Simulation summary

## the aqueous oxidation of the Ge-Ge bond of GeH(OH)2-GeH3 (a cluster model of germanium) by HO2⁻, 3 further explicit waters, etchant at 1 mol/L, multistep oxidation
PBE0-D3(BJ)/SMD//B3LYP-D4 results
remark: this method missed its lab check; ωB97M-V's barriers for Ge and SiGe are far above those from measured etch rates
Gibbs free energy of activation ΔG‡ at 25 °C for the greatest climb from the reactants or any previously reached minimum: 71.3 kJ mol⁻¹
base-10 logarithm of the per-bond Eyring rate in s⁻¹ at 25 °C and an etchant concentration of 1 mol L⁻¹: 0.3

## the aqueous cleavage of the Si-Si bond of SiH2(SiH3)-SiH3 (a cluster model of silicon) by F⁻, 1 further explicit water, etchant at 1 mol/L, associative path
ωB97M-V/SMD//B3LYP-D4 results
remark: this method missed its lab check; rough, as its top isn't a saddle; with so few waters the separated reactants lie too high, so the etchant seems too reactive
Gibbs free energy of activation ΔG‡ at 25 °C for the greatest climb from the reactants or any previously reached minimum: 57.0 kJ mol⁻¹
base-10 logarithm of the per-bond Eyring rate in s⁻¹ at 25 °C and an etchant concentration of 1 mol L⁻¹: 2.8
dilute-limit log k at 25 °C (k = second-order Eyring rate constant per bond in M⁻¹ s⁻¹): 2.8

## cleavage of the Si–N bond in the silicon nitride model cluster Si(NH2)3-N(SiH3)2 by aqueous HF2⁻ in the presence of NH4⁺, 3 further explicit waters, etchant at 1 mol/L, its parts already together, an alternative to the lowest path found, associative path
ωB97M-V/SMD//B3LYP-D4 results
remark: this method missed its lab check; ωB97M-V's Si-N barriers are far below those from measured etch rates
Gibbs free energy of activation ΔG‡ at 25 °C for the greatest climb from the reactants or any previously reached minimum: 118.0 kJ mol⁻¹

## H3O⁺-assisted cleavage of the Si–N bond of Si(NH2)3-NHSi(OH)3 (a Si3N4 model cluster) by HF in water, 3 further explicit waters, etchant at 1 mol/L, its parts already together, associative path
ωB97M-V/C-PCM//B3LYP-D4 results
remark: this method missed its lab check; probably overstates the barrier, as another protonated group would leave first; another path, with a much lower barrier, may be taken instead; ωB97M-V's Si-N barriers are far below those from measured etch rates
Gibbs free energy of activation ΔG‡ at 25 °C for the greatest climb from the reactants or any previously reached minimum: 93.0 kJ mol⁻¹
log10 of the reaction rate per bond in 1/s from the Eyring equation at 25 °C with the preassociated etchant complex at 1 M: -3.5

## aqueous cleavage of the Si-O bond of Si(OSi(OH)3)F2-OSi(OH)3 (a cluster model of SiO2) by HF with H3O⁺, 3 further explicit waters, etchant at 1 mol/L, its parts already together, associative path
PBE0-D3(BJ)/SMD//B3LYP-D4 results
remark: this method missed its lab check
Gibbs free energy of activation ΔG‡ at 25 °C for the greatest climb from the reactants or any previously reached minimum: 47.6 kJ mol⁻¹
log10 of the reaction rate per bond in 1/s from the Eyring equation at 25 °C with the preassociated etchant complex at 1 M: 4.4

## cleavage of the Si–N bond of the silicon nitride cluster model SiF3-N(SiH3)2 by H2SO4 in aqueous solution, 3 further explicit waters, etchant at 1 mol/L, its parts already together, associative path
LC-ωPBE-D3(BJ)/SMD//B3LYP-D4 results
remark: this method missed its lab check; ωB97M-V's Si-N barriers are far below those from measured etch rates
Gibbs free energy of activation ΔG‡ at 25 °C for the greatest climb from the reactants or any previously reached minimum: 52.4 kJ mol⁻¹
log10 of the reaction rate per bond in 1/s from the Eyring equation at 25 °C with the preassociated etchant complex at 1 M: 3.6

## Si–O bond cleavage in Si(OH)3-OZr(OH)3 (zirconium silicate cluster model) by OH⁻ in aqueous solution, 3 further explicit waters, etchant at 1 mol/L, an alternative to the lowest path found, associative path
ωB97M-V/SMD//B3LYP-D4 results
remark: this method missed its lab check; the metal has fewer neighbors than in many solids, so may react far more easily than its film; the metal may hold too few waters; forms with a further bridge, which can be much lower, were left out
Gibbs free energy of activation ΔG‡ at 25 °C for the greatest climb from the reactants or any previously reached minimum: 77.6 kJ mol⁻¹

## aqueous cleavage of the Si-O bond of Si(OH)3-OAl(OH)3⁻ (a cluster model of a silicate of Al) by HF, 3 further explicit waters, etchant at 1 mol/L, associative path
PBE0-D3(BJ)/SMD//B3LYP-D4 results
remark: this method missed its lab check; the metal has fewer neighbors than in many solids, so may react far more easily than its film; the metal may hold too few waters; forms with a further bridge, which can be much lower, were left out
Gibbs free energy of activation ΔG‡ at 25 °C for the greatest climb from the reactants or any previously reached minimum: 64.1 kJ mol⁻¹
base-10 logarithm of the per-bond Eyring rate in s⁻¹ at 25 °C and an etchant concentration of 1 mol L⁻¹: 1.6

## wet-etch step in which HF in water breaks the Si-O bond of the SiO2 cluster model SiF3-OSi(OSiH3)3, 3 further explicit waters, etchant at 1 mol/L, associative path
r2SCAN-D4/SMD//B3LYP-D4 results
remark: this method missed its lab check
Gibbs free energy of activation ΔG‡ at 25 °C for the greatest climb from the reactants or any previously reached minimum: 32.1 kJ mol⁻¹
base-10 logarithm of the per-bond Eyring rate in s⁻¹ at 25 °C and an etchant concentration of 1 mol L⁻¹: 7.2

## H2SO4-assisted Si-O hydrolysis step in aqueous etching of SiO2 (modeled by the Si(OH)F2-OSiH3 cluster), 3 further explicit waters, etchant at 1 mol/L, its parts already together, associative path
ωB97M-V/C-PCM//B3LYP-D4 results
remark: this method missed its lab check
Gibbs free energy of activation ΔG‡ at 25 °C for the greatest climb from the reactants or any previously reached minimum: 52.2 kJ mol⁻¹
log10 of the reaction rate per bond in 1/s from the Eyring equation at 25 °C with the preassociated etchant complex at 1 M: 3.6

## the aqueous oxidation of the Si-Si bond of Si(OH)3-SiH3 (a cluster model of silicon) by peracetic acid with HF, 3 further explicit waters, etchant at 1 mol/L, its parts already together, multistep oxidation
ωB97M-V/C-PCM//B3LYP-D4 results
remark: this method missed its lab check
Gibbs free energy of activation ΔG‡ at 25 °C for the greatest climb from the reactants or any previously reached minimum: 86.5 kJ mol⁻¹
log10 of the reaction rate per bond in 1/s from the Eyring equation at 25 °C with the preassociated etchant complex at 1 M: -2.4

## Si–Si bond-breaking reaction between H3PO4 and the silicon model molecule SiH3-SiH3 in H2O solution, 3 further explicit waters, etchant at 1 mol/L, direct path with no adduct
ωB97M-V/C-PCM//B3LYP-D4 results
remark: this method missed its lab check
Gibbs free energy of activation ΔG‡ at 25 °C for the greatest climb from the reactants or any previously reached minimum: 136.8 kJ mol⁻¹
base-10 logarithm of the per-bond Eyring rate in s⁻¹ at 25 °C and an etchant concentration of 1 mol L⁻¹: -11.2

## Si-Si scission by HF(aq) (Si model cluster: Si(SiH3)2(OH)-SiH3), 1 further explicit water, etchant at 1 mol/L, associative path
DLPNO-CCSD(T)/CBS//B3LYP-D4 plus ωB97M-V/SMD solvation results
remark: this method missed its lab check; a lower path may exist
Gibbs free energy of activation ΔG‡ at 25 °C for the greatest climb from the reactants or any previously reached minimum: 151.2 kJ mol⁻¹
base-10 logarithm of the per-bond Eyring rate in s⁻¹ at 25 °C and an etchant concentration of 1 mol L⁻¹: -13.7

## aqueous cleavage of the Si-O bond of SiF3-OB(OH)3⁻ (a cluster model of borosilicate glass) by F⁻, 3 further explicit waters, etchant at 1 mol/L, associative path
ωB97M-V/SMD//B3LYP-D4 results
remark: this method missed its lab check; continuum solvation is poor at so high a charge
Gibbs free energy of activation ΔG‡ at 25 °C for the greatest climb from the reactants or any previously reached minimum: 49.5 kJ mol⁻¹
base-10 logarithm of the per-bond Eyring rate in s⁻¹ at 25 °C and an etchant concentration of 1 mol L⁻¹: 4.1
dilute-limit log k at 25 °C (k = second-order Eyring rate constant per bond in M⁻¹ s⁻¹): 4.6

## Si–O bond cleavage in Si(OH)3-OAs(OH)2 (a cluster model of As-doped oxide) by HF2⁻ in aqueous solution, 3 further explicit waters, etchant at 1 mol/L, associative path
LC-ωPBE-D3(BJ)/SMD//B3LYP-D4 results
remark: this method missed its lab check
Gibbs free energy of activation ΔG‡ at 25 °C for the greatest climb from the reactants or any previously reached minimum: 53.8 kJ mol⁻¹
base-10 logarithm of the per-bond Eyring rate in s⁻¹ at 25 °C and an etchant concentration of 1 mol L⁻¹: 3.4

## the aqueous cleavage of the Si-N bond of Si(NHSiH3)2(OH)-NHSiH3 (a cluster model of silicon nitride) by water (helped by H2PO4⁻), 3 further explicit waters, etchant at 1 mol/L, associative path
LC-ωPBE-D3(BJ)/SMD//B3LYP-D4 results
remark: this method missed its lab check; ωB97M-V's Si-N barriers are far below those from measured etch rates
Gibbs free energy of activation ΔG‡ at 25 °C for the greatest climb from the reactants or any previously reached minimum: 74.9 kJ mol⁻¹
base-10 logarithm of the per-bond Eyring rate in s⁻¹ at 25 °C and an etchant concentration of 1 mol L⁻¹: -0.3

## aqueous cleavage of the Si-Si bond of SiH2-SiH2 in the ring SiH2(SiH2)3 (a cluster model of amorphous silicon) by F⁻, 3 further explicit waters, etchant at 1 mol/L, associative path
DLPNO-CCSD(T)/CBS//B3LYP-D4 plus ωB97M-V/SMD solvation results
remark: this method missed its lab check
Gibbs free energy of activation ΔG‡ at 25 °C for the greatest climb from the reactants or any previously reached minimum: 60.3 kJ mol⁻¹
base-10 logarithm of the per-bond Eyring rate in s⁻¹ at 25 °C and an etchant concentration of 1 mol L⁻¹: 2.2

## the aqueous cleavage of the Si-N bond of Si(NH2)2F-NHSiH3 (a cluster model of silicon nitride) by OH⁻, 4 further explicit waters, etchant at 1 mol/L, an alternative to the lowest path found, associative path
ωB97M-V/SMD//B3LYP-D4 results
remark: this method missed its lab check; ωB97M-V's Si-N barriers are far below those from measured etch rates
Gibbs free energy of activation ΔG‡ at 25 °C for the greatest climb from the reactants or any previously reached minimum: 52.9 kJ mol⁻¹

## aqueous cleavage of the Sb-O bond of Sb(OH)2-OSb(OH)2 (a cluster model of the native oxide of a III-V compound of Sb) by H3PO4, 3 further explicit waters, etchant at 1 mol/L, an alternative to the lowest path found, associative path
ωB97M-V/SMD//B3LYP-D4 results
remark: this method missed its lab check; rough, as a constrained structure stands in for a saddle
Gibbs free energy of activation ΔG‡ at 25 °C for the greatest climb from the reactants or any previously reached minimum: 27.1 kJ mol⁻¹

## the aqueous cleavage of the Si-Si bond of SiH2(OH)-SiH2CH3 (a cluster model of carbon-doped silicon) by HF, 3 further explicit waters, etchant at 1 mol/L, associative path
r2SCAN-D4/SMD//B3LYP-D4 results
remark: this method missed its lab check
Gibbs free energy of activation ΔG‡ at 25 °C for the greatest climb from the reactants or any previously reached minimum: 97.3 kJ mol⁻¹
base-10 logarithm of the per-bond Eyring rate in s⁻¹ at 25 °C and an etchant concentration of 1 mol L⁻¹: -4.3

## aqueous cleavage of the Hf-O bond of Hf(OH)3-OAl(OH)2(H2O) (a cluster model of doped or mixed HfO2) by HF with H3O⁺, 3 further explicit waters, etchant at 1 mol/L, its parts already together, a path on which the metal first binds the new group
ωB97M-V/SMD//B3LYP-D4 results
remark: this method missed its lab check; the metal has fewer neighbors than in many solids, so may react far more easily than its film; the metal may hold too few waters; ωB97M-V's barriers on metals are below measured ones; forms with a further bridge, which can be much lower, were left out
Gibbs free energy of activation ΔG‡ at 25 °C for the greatest climb from the reactants or any previously reached minimum: 41.0 kJ mol⁻¹
log10 of the reaction rate per bond in 1/s from the Eyring equation at 25 °C with the preassociated etchant complex at 1 M: 5.6

## the aqueous cleavage of the Si-N bond of Si(NH2)3-NHSi(NH2)3 (a cluster model of silicon nitride) by HF, 3 further explicit waters, etchant at 1 mol/L, associative path
r2SCAN-D4/SMD//B3LYP-D4 results
remark: this method missed its lab check; probably overstates the barrier, as another protonated group would leave first; ωB97M-V's Si-N barriers are far below those from measured etch rates
Gibbs free energy of activation ΔG‡ at 25 °C for the greatest climb from the reactants or any previously reached minimum: 46.3 kJ mol⁻¹
base-10 logarithm of the per-bond Eyring rate in s⁻¹ at 25 °C and an etchant concentration of 1 mol L⁻¹: 4.7

## wet-etch step in which aqueous H2O2 breaks the Ge-O bond of the GeO2 cluster model Ge(OH)3-OGe(OH)3 while keeping its own O-O bond, 3 further explicit waters, etchant at 1 mol/L, associative path
LC-ωPBE-D3(BJ)/SMD//B3LYP-D4 results
remark: this method missed its lab check
Gibbs free energy of activation ΔG‡ at 25 °C for the greatest climb from the reactants or any previously reached minimum: 53.9 kJ mol⁻¹
base-10 logarithm of the per-bond Eyring rate in s⁻¹ at 25 °C and an etchant concentration of 1 mol L⁻¹: 3.4

## Sn-O hydrolysis step in acidic wet etching of SnO2 (modeled by the Sn(OH)3-OSn(OH)3 cluster) with aqueous H3O⁺, no further explicit waters, etchant at 1 mol/L, hydrolysis
r2SCAN-D4/SMD//B3LYP-D4 results
remark: this method missed its lab check; the metal has fewer neighbors than in many solids, so may react far more easily than its film; the metal may hold too few waters; with so few waters the separated reactants lie too high, so the etchant seems too reactive; ωB97M-V's barriers on metals are below measured ones; forms with a further bridge, which can be much lower, were left out
Gibbs free energy of activation ΔG‡ at 25 °C for the greatest climb from the reactants or any previously reached minimum: 47.7 kJ mol⁻¹
base-10 logarithm of the per-bond Eyring rate in s⁻¹ at 25 °C and an etchant concentration of 1 mol L⁻¹: 4.4

## the aqueous cleavage of the Si-O bond of Si(OH)F2-OSiH3 (a cluster model of SiO2) by H2F3⁻, 3 further explicit waters, etchant at 1 mol/L, associative path
ωB97M-V/C-PCM//B3LYP-D4 results
remark: this method missed its lab check
Gibbs free energy of activation ΔG‡ at 25 °C for the greatest climb from the reactants or any previously reached minimum: 31.7 kJ mol⁻¹
base-10 logarithm of the per-bond Eyring rate in s⁻¹ at 25 °C and an etchant concentration of 1 mol L⁻¹: 7.2

## the aqueous cleavage of the Si-O bond of Si(OH)F2-OSiH3 (a cluster model of SiO2) by F⁻ with NH4⁺, 3 further explicit waters, etchant at 1 mol/L, its parts already together, associative path
PBE0-D3(BJ)/SMD//B3LYP-D4 results
remark: this method missed its lab check
Gibbs free energy of activation ΔG‡ at 25 °C for the greatest climb from the reactants or any previously reached minimum: 58.6 kJ mol⁻¹
log10 of the reaction rate per bond in 1/s from the Eyring equation at 25 °C with the preassociated etchant complex at 1 M: 2.5

## NH3-assisted In-P hydrolysis step in aqueous etching of InP (modeled by the In(OH)2(H2O)-PH2 cluster), 3 further explicit waters, etchant at 1 mol/L, hydrolysis
PBE0-D3(BJ)/SMD//B3LYP-D4 results
remark: this method missed its lab check; the metal has fewer neighbors than in many solids, so may react far more easily than its film; the metal may hold too few waters; ωB97M-V's barriers on metals are below measured ones
Gibbs free energy of activation ΔG‡ at 25 °C for the greatest climb from the reactants or any previously reached minimum (whether or not on the path): 102.7 kJ mol⁻¹
base-10 logarithm of the per-bond Eyring rate in s⁻¹ at 25 °C and an etchant concentration of 1 mol L⁻¹: -5.2

## Ge–N bond cleavage in Ge(OH)3-NH2 (a cluster model of an oxidized germanium nitride surface) by OH⁻ in aqueous solution, 3 further explicit waters, etchant at 1 mol/L, associative path
r2SCAN-D4/SMD//B3LYP-D4 results
remark: this method missed its lab check
Gibbs free energy of activation ΔG‡ at 25 °C for the greatest climb from the reactants or any previously reached minimum: 27.6 kJ mol⁻¹
base-10 logarithm of the per-bond Eyring rate in s⁻¹ at 25 °C and an etchant concentration of 1 mol L⁻¹: 8.0

## cleavage of the Si–N bond of the silicon nitride cluster model Si(OH)3-NH2 by HF in aqueous solution, 3 further explicit waters, etchant at 1 mol/L, associative path
ωB97M-V/SMD//B3LYP-D4 results
remark: this method missed its lab check; ωB97M-V's Si-N barriers are far below those from measured etch rates
Gibbs free energy of activation ΔG‡ at 25 °C for the greatest climb from the reactants or any previously reached minimum: 16.5 kJ mol⁻¹
base-10 logarithm of the per-bond Eyring rate in s⁻¹ at 25 °C and an etchant concentration of 1 mol L⁻¹: 9.9

## Si–C bond cleavage in the SiC or SiCO cluster model Si(OH)3-CH2SiH3 by H3PO4 in aqueous solution, 3 further explicit waters, etchant at 1 mol/L, dissociative path
ωB97M-V/C-PCM//B3LYP-D4 results
remark: this method missed its lab check
Gibbs free energy of activation ΔG‡ at 25 °C for the greatest climb from the reactants or any previously reached minimum: 147.7 kJ mol⁻¹
base-10 logarithm of the per-bond Eyring rate in s⁻¹ at 25 °C and an etchant concentration of 1 mol L⁻¹: -13.1

## aqueous Si-F bond hydrolysis in the fluorinated SiO2 cluster model Si(OSiH3)(OH)2-F with HF assistance, 3 further explicit waters, etchant at 1 mol/L, an alternative to the lowest path found, associative path
ωB97M-V/SMD//B3LYP-D4 results
remark: this method missed its lab check
Gibbs free energy of activation ΔG‡ at 25 °C for the greatest climb from the reactants or any previously reached minimum: 80.8 kJ mol⁻¹

## wet-chemical oxidation of the Ge-Ge bond in a Ge(GeH3)2(OH)-GeH3 cluster representing germanium by aqueous HO2⁻, 3 further explicit waters, etchant at 1 mol/L, an alternative to the lowest path found, multistep oxidation
ωB97M-V/SMD//B3LYP-D4 results
remark: this method missed its lab check; rough, as a constrained structure stands in for a saddle; ωB97M-V's barriers for Ge and SiGe are far above those from measured etch rates
Gibbs free energy of activation ΔG‡ at 25 °C for the greatest climb from the reactants or any previously reached minimum: 82.8 kJ mol⁻¹